{"formula": "α-cristobalite SiO2(101) with a single-silanol density of 4.9 nm⁻²", "case": "band of the bend of OH bonded to Zn (one mode per cell) at the reacting site before the step Zn-O-H* + Hf(NMe2)4 → Zn-O-Hf(NMe2)3* + HNMe2 (earlier: ZnMe2 binds at O-H and loses Me as CH4, then H2O replaces the grafted group's Me with OH, releasing CH4), 1.6 nm² cell", "xc": "r2SCAN+rVV10", "remark": "such values missed their lab check in r2SCAN+rVV10", "harmonic frequency [cm^-1]": 792, "harmonic band position after H → D exchange [cm^-1]": 593}